Task: estimate the MACE-MPA-0 (machine-learned potential) result for a sheet of Sb4SeS5.
Answer: alloy formation energy referenced to the corresponding Sb₂Se₃ and Sb₂S₃ sheets 13.23 meV atom⁻¹